Calculated properties

Calculations on CoGe2 in Cmce (-1% uniaxial strain along [100]) with CHGNet 0.3.0 (machine-learned potential) yield an atomic volume of 14.7 Å³ per atom.
Calculations on LaCo12 in I4/mmm with PET-OMat-S (machine-learned potential) yield a lowest optical phonon frequency at Γ (imaginary shown as negative) of 94.06 cm^-1.
Calculations on Ba2Pt2Pd2As3 in I-4m2 (using the Ba2Pt2Pd2P3 cell parameters) with PBEsol yield an elastic tensor component C44 of 42.62 GPa, a Poisson's ratio νH in the Hill approximation of 0.369, a longitudinal wave speed cL in a polycrystal of 4.497 km/s, a shear sound speed (polycrystalline) of 2.046 km/s and an elastic-constant Debye temperature TD of 254.4 K.
Calculations on RePdO4 in P2_1/c with SOGGA11 yield a theoretical band-gap energy of 0.00 eV.
Calculations on ordered Si0.5Sn0.5 in Cm ((001) in-plane biaxial strain of -0.5%) with PET-OMat-S (machine-learned potential) yield a strain energy per atom of 0.453 meV/atom and an average in-plane stress (σxx + σyy)/2 (tensile > 0) of -0.497 GPa.
With SOGGA, we obtain for Co2PtNi in Pmmm a ΔHf of -0.03 eV atom⁻¹.
Calculations on Nb5CrC3N3 in P3m1 with PET-OMat-S (machine-learned potential) yield a Hill shear modulus of 164.9 GPa, a Young's modulus E in the Hill approximation of 416.5 GPa, an elastic tensor component C11 of 495.4 GPa, an elastic tensor component C12 of 168.5 GPa, an elastic tensor component C13 of 164.0 GPa and an elastic tensor component C33 of 671.9 GPa.
With PBEsol, we obtain for Ag2MgGeS4 in I-42m (remark: doubtful) a one-third of the trace of the high-frequency dielectric tensor of 8.492 and a n∞ (orientational average) of 2.914.
With PBEsol, we obtain for cesium diuranate (Cs2U2O7) in C2/m a total (electronic + ionic) dielectric constant of 13.9.
With HSE12s, we obtain for Ba2PdAg3Ga4 in P-4m2 a density of states within about 0.2 eV of the Fermi energy of 0.503 states/eV per atom.
Calculations on C2H7ClN4O4Te in P-1 with rVV10 yield a Hill shear modulus of 4.53 GPa, a Young's modulus E in the Hill approximation of 12.46 GPa and a Poisson's ratio νH in the Hill approximation of 0.377.
Calculations on FeAlPb in I4mm with SCAN yield a density of states within about 0.2 eV of the Fermi energy of 0.540 states/eV per atom, an average electron speed at the Fermi level of 5.109 10⁵ m/s, an electron spin polarization in an energy window around EF of -40.37 % and a largest local magnetic moment (spin contribution) of 2.611 μB.
Calculations on Ca4Pd3PtZn2 in C2 with r2SCAN yield a calculated density of 6.338 g/cm^3, an average nearest-neighbor distance of 2.744 angstrom, an a-axis lattice constant of 9.671 angstrom, a cell parameter along the b axis of 5.732 angstrom, a length of lattice vector c of 8.465 angstrom and an angle β between the conventional lattice vectors a and c of 115.9 °.
With rSCAN, we obtain for NaBrF2 in R-3m (-3.6% biaxial strain in (0001), no Poisson relaxation) a strain energy per atom of 11.15 meV/atom and an average in-plane stress (σxx + σyy)/2 (tensile > 0) of -2.656 GPa.
With LDA, we obtain for Ba2Ru2O7 in Fd-3m a density of states within about 0.4 eV of the Fermi energy of 0.851 states/eV per atom.
Calculations on BeCd5S6 in P3m1 with MS0 (remark: doubtful: it includes the strain energy of another functional's geometry) yield a ΔHf of -0.67 eV atom⁻¹.